Computed values

We ran HSE06 hybrid DFT on AgZn2AlO4 [I-42m] and found that its formation energy per atom is -1.71 eV atom⁻¹.